baddeleyite-type hafnium oxide, S–W defect pair (S_O–W_Hf), charge 0, spin 1, on the O site with 3 Hf at a mean 2.08 Å, about C1 symmetry, nucleus: Hf with 6 O at 2.03 to 2.25 Å and 1 S at 2.53 Å, 3.49 Å from the atom with the most spin | DD-PBE0 on HSE06 geometries (remark: hardly checked against measurements for such a metal; the isotropic part lacks core polarization) | A_iso(¹⁷⁷Hf): 15.7 MHz | dipolar ¹⁷⁷Hf hyperfine coupling constant T (A∥ = a_iso + 2T): 0.67 MHz